Calculated properties

| Compound | Case | Functional | Remark | log10(r_net / s⁻¹) per site at 150 °C, competing reactions neglected | log10(r_net / s⁻¹) per site at 250 °C, competing reactions neglected | log10(r_net / s⁻¹) per site at 350 °C, competing reactions neglected |
|---|---|---|---|---|---|---|
| clean Cu(111) | reaction [C4H9S]* + CoCp2 → C5H5* + [C4H9S]Co(C5H5) (CoCp2 = bis(cyclopentadienyl)cobalt) at a full inhibitor layer of butanethiol (bound by BuSH → C4H9S* + ½ H2; 6.1 per nm²), less one molecule per cell,, 1.48 nm² cell, gas at 10 Pa | transition-state theory on r2SCAN+rVV10 | not checked against measurements; a lower path may exist; an inhibitor lifts off the surface, over an unknown barrier; an unconfirmed saddle; the separated products may be too high; with estimated vibrations | -23.1 | -19.0 | -16.1 |